titanium tantalum silicide (TiTaSi₄) (C2/m, monoclinic), (110) face, t_film = 3.4 Å by GGA-PBEsol => mean distance to the closest neighbouring atom 2.439 Å, film thickness measured between the outermost atomic centers 2.603 Å, shortest interatomic distance 2.378 Å
ordered Ge₀.₇₅Si₀.₂₅ (P4̄m2, tetragonal) by GFN1-xTB (tight binding) => atomic volume 23.7 Å³/atom
Cs2PdPt2S4 (C2/m) by optB88-vdW => m_e* 1.64 mₑ
ordered Na₀.₅Li₀.₅NbO₃ (R3, rhombohedral), substitutional tin impurity at the niobium site (site 1 of 2), site fraction 1/8 by GGA-PBE => calculated largest spacing between adjacent energy levels near the Fermi level 3.221 eV, calculated E_LUMO − E_HOMO 0.000 eV
GeSi₂N₄ (P2₁/m, monoclinic), neutral silicon vacancy (site 2 of 2), 28-site supercell by GGA-PBE => cell spin magnetic moment 3.994 μB, largest on-site spin moment 0.349 μB
TaWGe2Si2, (100) film, about 8 Å thick (on the ordered crystal's own axes), with Pt for the outermost Ge by GGA-PBE => mean distance to the closest neighbouring atom 2.638 Å, height difference Δz between the highest and lowest atoms 7.076 Å, first-neighbor distance from a substitutional site to the film's host atoms 2.707 Å
strontium gold silicide (SrAuSi₃) (I4mm, tetragonal), substitutional palladium impurity at the gold site, site fraction 1/5 by GGA-PBEsol => ΔE_sub -0.85 eV
MnFe₂Ni intermetallic (P4/mmm, tetragonal) by PET-OMat-S (machine-learned potential) => incompressibility 139 GPa